Calculated properties

Calculations on In3BP3As [Cm] with DFT-PBEsol (remark: doubtful: the gap is so narrow that the bands may be crossed or inverted) yield a calculated energy band gap of 0.10 eV.